Simulation summary

an isolated pair of neutral S and Zn atoms, lowest electronic state found, relative to the separate atoms; scalar-relativistic LDA (remark: not checked against measurements); interatomic potential at 1.8 Å: -1.738 eV; interatomic potential at 2 Å: -2.294 eV
gaseous CCl3Br, name: bromotrichloromethane; r2SCAN-D4//ωB97X-D3(BJ) (remark: this method's mean absolute error is over its lab check's limit); vertical ionisation energy (VIE): 10.35 eV